Computed values

α-AgSbS2 in C2/c, monoclinic, (100) plane strained biaxially by +2.4%, remaining dimensions unchanged by HSE06@PBE → calculated band gap 2.23 eV [experiment: unstrained AgSbS2 (miargyrite, C2/c): band gap 1.7 eV]
tetragonal Ga3Co2Mn in P4/mmm, tetragonal by PBEsol → net magnetization 0.39 μ_B/atom